Compound, Case, Method, Calculated E_gap [eV]
FePt4Pd, "(101) surface slab, approximately 11 Å thick, with Ni on the outermost Pt sites", HSE06, 0.0